Calculated properties

1. Ni, under uniaxial strain of +0.75% in the [111] direction: BLYP magnetic moment per atom 0.6 μ_B/atom; vs observed: unstrained Ni (Fm-3m): saturation moment per atom = 0.6 μB (bulk value)